Calculated properties

At the scalar-relativistic LDA level, an isolated pair of neutral Si and Rb atoms (lowest electronic state found, head-on collision, by centre-of-mass energy) (remark: not checked against measurements) shows a r_min(E = 1 eV) of 2.135 Å, a r_min(E = 3 eV) of 1.910 Å, a r_min(E = 10 eV) of 1.613 Å, a r_min(E = 30 eV) of 1.333 Å, a r_min(E = 100 eV) of 1.025 Å and a r_min(E = 300 eV) of 0.741 Å. According to PBEsol ΔSCF on r²SCAN+rVV10 geometries, a Cl atom (in BCl2; bonded to B, and to Hf of the surface) of reacted BCl3 (split into BCl2 (on Hf and O) and Cl (on Hf)) on clean m-HfO2(001) (areal coverage of 0.95 per square nanometer) (remark: not checked against measurements; the surface is metastable, as it has a lower form; other products may be lower) has a ΔBE(Cl 2p3/2) vs. Cl bonded to B in BCl3(g) of -1.66 eV. According to r²SCAN-D4/SMD//B3LYP-D4 with no outer waters and a literature proton hydration energy, the protolytic equilibrium [Si(C4H5O6)(OH)3] ⇌ [Si(C4H4O6)(OH)3]⁻ + H⁺ in aqueous medium (ligand, in any protonation state: L-tartrate) (remark: the same calculation in ωB97M-V/SMD missed its lab check; the method's mean absolute error on like measurements is 4.0 log units) has a pKa value at 25 °C of 0.9. At the HSE06 on r²SCAN geometries level, an O atom (bonded to 2 In and 1 Ga; 3.08 Å from the defect) at an O vacancy holding one H (charge -1; as H on metal; the missing O was bonded to 2 In, 1 Ga and 1 Zn; nearest metals In at 2.1 Å, Zn at 2.1 Å, Ga at 2.1 Å, In at 2.2 Å and Zn at 3.3 Å) in amorphous In-Ga-Zn-O (In:Ga:Zn = 2:1:3) (remark: such values missed their lab check; a learned potential made the glass; metals trap two of the electrons, and in HSE06 such forms are almost never as stable as charge +1; includes a lasting rearrangement of the glass) shows an electric quadrupole coupling constant C_Q of the O-17 nucleus of 5.71 MHz. According to detailed balance with unit sticking on rev-vdW-DF2, the SiH2I2 adsorbate on Cu(111) (remark: this method missed its lab check on binding energies; an adsorbate has partly split; some starts fell apart, so it may be short-lived) has a log10(k_des/s⁻¹) at 200 °C of -5.4, a log10(k_des/s⁻¹) at 300 °C of -1.7 and a log10(k_des/s⁻¹) at 400 °C of 0.9. According to HISS, a substitutional antimony impurity at the aluminum site in corundum (Al2O3) (net magnetization 1 μB (q = -3), 0 μB (q = -4), metastable geometry for q = -4) (remark: one charge is never the lowest (negative U); an unsure charge correction; such barriers missed their lab check, and real ones can be far lower) has a classical barrier to electron trapping by the defect in charge state -3, from configuration-coordinate curves of 0.11 eV and a Marcus barrier for electron capture in charge state -3 of 0.10 eV. According to r²SCAN (VASP), tellurium on an arsenic site at an antiphase domain boundary lying on (110) in gallium arsenide (GaAs) [F-43m, No. 216] (after in-plane sliding from the ideal configuration, defect charge +1, with respect to the same defect in the bulk) (remark: not checked against measurements) has a segregation energy at a site with 1 arsenic and 3 gallium neighbours, 1.1 Å from the fault centre of 0.177 eV, a relative energy of the site adjacent to 4 gallium atoms at a distance of 3.0 Å from the middle of the fault of 0.005 eV, a relative energy of the site adjacent to 4 gallium atoms at a distance of 5.0 Å from the middle of the fault of 0.002 eV and a relative energy of the site adjacent to 4 gallium atoms at a distance of 7.0 Å from the middle of the fault of 0.021 eV. At the r²SCAN-D4//ωB97X-D3(BJ) level, the gas-phase dissociative ionization e⁻ + PtHMe3 → PtHMe2 + CH3⁺ + 2 e⁻ (remark: not checked against measurements) shows a 0 K thermochemical limit for the reaction of 11.82 eV. At the r²SCAN+rVV10 level, Pca2₁ ZrO2 with 6.25% Y on cation sites, compensated by vacancies on 1.56% of O sites (film orientation (001), biaxial strain +2%, one Zr30Y2O63 SQS, switching path: uniform, via Pbcm, oxygen through the cation planes) (remark: this method missed its lab check; real films switch at far lower fields) shows an intrinsic coercive field from the maximum slope of the switching path, forward of 14.7 MV/cm and an intrinsic switching field from the maximum slope of the energy path, backward of 13.9 MV/cm. According to r²SCAN + spin-orbit coupling + Boltzmann transport with a constant mean free path, full-Heusler LiIrGa2 (at the r2SCAN equilibrium geometry) (remark: the same calculation in r2SCAN missed its lab check) has a Hall carrier density at 295 K from the absolute value of the average Hall coefficient of 14.3 ×10²² cm⁻³ and a carrier Hall mobility normalised to a mean free path of 1 nm at 295 K of 0.502 cm2/V·s. At the PBEsol on HSE06 geometries level, the vacancy–oxygen complex (V_N–O_N) in wurtzite AlN [P6_3mc, No. 186] (charge +1, spin 1/2, about Cs symmetry, nucleus: Al with 3 N at 1.85 to 1.86 Å and 1 O at 1.90 Å, 3.19 Å from the atom with the most spin) (remark: the isotropic part lacks core polarization) shows a ²⁷Al isotropic hyperfine coupling constant of 14.9 MHz and an axial part b of the aluminum-27 hyperfine interaction (A∥ = A_iso + 2b) of 1.45 MHz. According to PBEsol + transition-state theory with r²SCAN vibrations, Al3Zr [Pm-3m] (stoichiometric crystal) (remark: the same calculation in r2SCAN missed its lab check on diffusion in compounds; a lower path may exist) has a diffusion activation energy Q at 300 °C for net transport of entire formula units (not tracer diffusion) of 2.55 eV, a lg(D/(cm²/s)) for net, non-tracer transport of entire formula units, T = 100 °C of -36.0, a lg(D/(cm²/s)) for net, non-tracer transport of entire formula units, T = 300 °C of -23.8 and a lg(D/(cm²/s)) for net, non-tracer transport of entire formula units, T = 400 °C of -20.5. According to DFT-HSE06, La,Gd-codoped polar orthorhombic (Pca2_1) ZrO2 with La on 6.25% and Gd on 6.25% of the cation sites and compensating vacancies on 3.12% of the O sites (zero stress, single Zr28La2Gd2O62 SQS, single domain, axis 1 ∥ long axis, axis 3 ∥ P (fluorite reference)) (remark: not checked against measurements; the polar phase is strongly distorted; functionals disagree widely) has a piezoelectric tensor component e33 of -0.09 C/m². According to RPBE-D3//r²SCAN+rVV10, GaMe3 adsorbed on α-quartz SiO2(0001) with 9.7 geminal silanols per nm² (molecular adsorbate, areal density 0.70 nm⁻²) (remark: the same calculation in r2SCAN+rVV10 missed its lab check) has an adsorption energy, defined as E(adsorbate/surface) − E(surface) − E(free adsorbate) of -0.43 eV. According to DFT-HSE06, V_O + S near the interface of a-HfO2 on a-In2O3 (in the amorphous In2O3, 0.6 Å away from interface 1) (remark: one site in one model) has a M_tot (spin) for charge state +1 of 1 μ_B, a shortest bond length of the S atom, to In, charge state +1 of 2.498 Å, an intrinsic atomic orbital (IAO) partial charge of S in charge state +1 of -0.15 e and a largest local magnetic moment by Hirshfeld analysis, on S, charge state +1 of 0.54 μ_B. At the r²SCAN+rVV10 on rescaled rev-vdW-DF2 geometries level, the Al(111) slab with a single O-for-Al substitution at 2.4 Å depth (O does not stay on-site when relaxed) (remark: the same calculation in rev-vdW-DF2 missed its lab check on pure metals; metastable, as the impurity lies lower away from the site) shows an E_sub (O from H2O(g) − H2(g), Al to Al(s)) of -0.73 eV and an impurity segregation energy, E(this site) − E(same site type 4.7 Å deep) of -0.22 eV. According to PBEsol + Boltzmann transport with a constant relaxation time, calcium ruthenium germanide (CaRu2Ge2) [I4/mmm, No. 139] (at the r2SCAN equilibrium geometry) (remark: the same calculation in r2SCAN missed its lab check on Hall coefficients for a constant mean free path; so anisotropic that a polycrystal's value can lie far from the mean) has an ordinary Hall effect (OHE) coefficient in a weak a-axis magnetic field at 295 K (negative for electrons) of -8.96 ×10⁻¹⁰ m³/C, a low-field ordinary Hall coefficient RH at 295 K for B ∥ c of 2.58 ×10⁻¹⁰ m³/C and an ordinary Hall effect (OHE) coefficient averaged over orientations at 295 K (weak field, negative for electrons) of -5.11 ×10⁻¹⁰ m³/C. At the DFT-r2SCAN level, a Si dangling bond bonded to two C atoms and one N atom near the interface between nitrided SiO2 and 4H-SiC(11-20) (distance 0.7 Å from interface 1 into 4H-SiC) (remark: one site in one model; the same calculation in HSE06 failed its lab check) shows a spacing of the (q/q−1) and (q+1/q) charge transition levels, U_eff = ε(q/q−1) − ε(q+1/q), at q = 0 of 1.45 eV. According to transition-state theory on r²SCAN+rVV10, the reaction RuCp2 → C10H9Ru* + H* (by C-H scission; RuCp2 = bis(cyclopentadienyl)ruthenium) at a full inhibitor layer of trimethoxy(propyl)silane (bound by Si(nPr)(OMe)3 → SiC6H15O3* + ½ H2; 1.9 per nm²), less one molecule per cell, on bare Ru(0001) surface (1.57 nm² surface unit cell, gas-phase pressure of 10 Pa) (remark: not checked against measurements; from a constrained structure, not a true saddle; the top may be a constrained point on the way into the layer; with estimated vibrations) has a log10 of the net turnover frequency in s⁻¹ at 150 °C, neglecting competing reactions of 4.1, a log10 of the net turnover frequency in s⁻¹ at 250 °C, neglecting competing reactions of 3.6 and a log10 of the net turnover frequency in s⁻¹ at 350 °C, neglecting competing reactions of 3.1. According to transition-state theory on HSE06-D3(BJ)//r²SCAN+rVV10, the reaction SnCl4 → SnCl3* + Cl* on dimerized Ge(100)-(2×1) surface saturated with one H atom per dimer atom (1.28 nm² surface unit cell, gas-phase pressure of 10 Pa) (remark: r2SCAN+rVV10 missed its lab check on sticking probabilities; a lower path may exist; with estimated vibrations) has a log10 of the net turnover frequency in s⁻¹ at 150 °C, neglecting competing reactions of -12.0, a log10 of the net turnover frequency in s⁻¹ at 250 °C, neglecting competing reactions of -9.7, a log10 of the net turnover frequency in s⁻¹ at 350 °C, neglecting competing reactions of -8.1 and a log10 of the net turnover frequency in s⁻¹ at 450 °C, neglecting competing reactions of -6.9. At the scalar-relativistic r²SCAN level, an isolated pair of neutral Cu and Ge atoms (lowest electronic state found, spin-unrestricted) shows a total spin squared ⟨S²⟩ at an interatomic distance of 0.25 Å of 0.75, a total spin squared ⟨S²⟩ at an interatomic distance of 0.3 Å of 0.75, a total spin squared ⟨S²⟩ at an interatomic distance of 0.35 Å of 3.75, a total spin squared ⟨S²⟩ at an interatomic distance of 0.4 Å of 3.75, a total spin squared ⟨S²⟩ at an interatomic distance of 0.45 Å of 0.75 and a total spin squared ⟨S²⟩ at an interatomic distance of 0.5 Å of 3.75. According to scalar-relativistic Hartree-Fock, an isolated neutral Co–W atom pair (state: lowest found, energy reference: free atoms) (remark: not checked against measurements) has an E_int at R = 0.3 Å of 10880.2 eV, an E_int at R = 0.35 Å of 7187.4 eV, an E_int at R = 0.4 Å of 4844.4 eV, an E_int at R = 0.45 Å of 3370.9 eV, an E_int at R = 0.5 Å of 2412.3 eV and an E_int at R = 0.6 Å of 1296.0 eV. According to HSE06 on r²SCAN geometries, an O atom (bonded to 2 In and 1 Zn; 3.60 Å from the defect) at interstitial H (charge -1; as a hydroxyl; nearest metals Zn at 2.2 Å, Zn at 2.4 Å, In at 2.8 Å, Ga at 2.9 Å and Zn at 3.1 Å) in glassy InGaZnO4 (remark: such values missed their lab check; a learned potential made the glass; metals trap two of the electrons, and in HSE06 such forms are almost never as stable as charge +1; includes a lasting rearrangement of the glass) has an electric quadrupole coupling constant C_Q of the O-17 nucleus of 4.57 MHz. According to r²SCAN+rVV10, initially clean RuAl(110) after adsorption of 1.0 S atoms per nm² (1.00 nm² supercell) (remark: from a provisional projection; r2SCAN+rVV10's magnetism here may be an artefact) has a mean S-Ru ICOHP (added S bonded to 1 Al and 2 Ru) of -3.52 eV, a mean S-Ru bond order ICOBI (added S bonded to 1 Al and 2 Ru) of 0.60, a mean S-Al ICOHP (added S bonded to 1 Al and 2 Ru) of -4.27 eV and a mean S-Al bond order ICOBI (added S bonded to 1 Al and 2 Ru) of 0.58. At the RPBE + defect scattering theory level, interstitial Ta in Al3Ta [I4/mmm] (D022 structure) (remark: not checked against measurements; only the initial slope, as a whole at.% may add far less; may not be converged with the cell's size; a host atom left its site as it relaxed; spin-orbit coupling would change it) shows an average residual resistivity per at.% over crystal directions, dilute limit of 161 μΩ cm per at.%. At the DFT-r2SCAN level, the nitrogen–nitrogen complex (N_O–N_O) in beta-Ga2O3 (charge +2, on the O site with 3 Ga at 1.84 to 1.94 Å, atom: Ga with 3 O at 1.81 to 1.84 Å and 1 N at 1.99 Å, 2.0 Å from the defect) shows a ground-state q_Bader(Ga) of 1.84 e and a Bader charge difference Δq of Ga (defective minus pristine crystal) of -0.07 e. At the PBE0-D3(BJ)//ωB97X-D3(BJ) level, the gas-phase oxidative addition Ni(PF3)3 + SiH4 → NiH(SiH3)(PF3)3 (remark: the same calculation in ωB97M-V missed its lab check on activation energies; part of the path wasn't followed, so the barrier may be higher) shows a transition-state enthalpy at 298 K (relative to the separated reactants, triplet path) of 157.5 kJ/mol. According to TASK on r²SCAN geometries, tin-doped P6₃mc ZnO with 1.39% substitution on the zinc sublattice (5.9×10²⁰ dopant atoms/cm³) (periodically doped with neutral impurities, r2SCAN cell parameters from before doping, excluding SOC) (remark: not checked against measurements) has a theoretical mean in-gap impurity-band position ⟨EIB⟩ − E_VBM of 2.11 eV, a theoretical minimum energy E_min of the impurity-derived gap states (vs. VBM) of 1.70 eV, a theoretical top of the impurity band in the band gap, measured from the valence band maximum of 2.25 eV, an occupied fraction of the impurity-derived gap states of 100 %, a Sn site-projected character of the impurity band (IB) within the bandgap of 21 % and a total projected weight of the in-gap impurity states on Sn's neighbors of 40 %. According to DFT-r2SCAN, Si-terminated fluorite CoSi2(111) roughened by a half-monolayer strip of its own atoms between two straight steps (cut with its top layer 0.77 Å above the next (Co) layer, steps about 13.0 Å apart, 98 Å² surface cell) (remark: not checked against measurements) has a fraction of reflected electrons with conserved in-plane wavevector of 0.23 and an electron interband reflection coefficient of 0.49. According to rev-vdW-DF2//r²SCAN+rVV10, atomic Cl adsorbed on Si0.5Ge0.5(100)-(2×1), with one H on each dimer atom (surface concentration 0.82E14 cm-2) (remark: not checked against measurements; one random arrangement of the alloy; a bond of the surface opens) has an adsorption energy, defined as E(adsorbate/surface) − E(surface) − E(free adsorbate) of -2.32 eV and a binding energy relative to ½ Cl2 (negative = more stable than ½ Cl2) of -0.90 eV. According to DFT-r2SCAN, inverse perovskite Ba3PbO [Pm-3m, No. 221] (at the r2SCAN equilibrium geometry) (remark: without dispersion, so weakly bound layers or chains may lie too far apart; its Fermi surface is small, so slight doping could change this greatly; it has a gap, or nearly one, in some functional, so may be no metal) has a Fermi velocity averaged over the Fermi surface of 4.43 ×10⁵ m/s. At the r²SCAN+rVV10 level, pyridine (C5H5N) on the clean (111) surface of iridium (molecular adsorbate, areal density 0.98 nm⁻²) (remark: this method missed its lab check) shows an adsorption energy, defined as E(adsorbate/surface) − E(surface) − E(free adsorbate) of -2.22 eV.